r2SCAN, Reuss's bound at 300 K gives rock-salt zirconium carbide a Reuss bulk modulus KR at 300 K (r2SCAN) of 223.7 GPa. Measurements on ZrC (Fm-3m) find a bulk modulus of 223 GPa (cubic, polycrystal, 293 K).
r2SCAN, Reuss's bound at 300 K predicts that sodium strontium lead oxide (Na2Sr2PbO5) (space group C2) has a Reuss bulk modulus KR at 300 K (r2SCAN) of 78.3 GPa.
r2SCAN, Reuss's bound at 300 K gives rock-salt strontium sulfide a Reuss bulk modulus KR at 300 K (r2SCAN) of 50 GPa. Experimentally, it has a bulk modulus of 58 GPa.
r2SCAN, Reuss's bound at 300 K gives NdGd(BO3)2 (space group P21/m) a Reuss bulk modulus KR at 300 K (r2SCAN) of 115.6 GPa.
r2SCAN, Reuss's bound at 300 K gives CoNiBeSi (space group P4/nmm) a Reuss bulk modulus KR at 300 K (r2SCAN) of 211.4 GPa.
r2SCAN, Reuss's bound at 300 K predicts that magnesium ruthenium boride (MgRuB) (space group Fddd) has a Reuss bulk modulus KR at 300 K (r2SCAN) of 162.2 GPa.
r2SCAN+rVV10, Reuss's bound at 300 K gives YbTe (space group Fm-3m) a Reuss bulk modulus KR at 300 K (r2SCAN) of 43.4 GPa. In experiments on YbTe (Fm-3m), the bulk modulus is 46 GPa (298 K).
r2SCAN, Reuss's bound at 300 K gives B3 beryllium sulfide a Reuss bulk modulus KR at 300 K (r2SCAN) of 93.7 GPa. As measured, it has a bulk modulus of 105 GPa.
r2SCAN, Reuss's bound at 300 K predicts that the Na-Pd-In compound Na2Pd3In (space group R-3m) has a Reuss bulk modulus KR at 300 K (r2SCAN) of 71.9 GPa.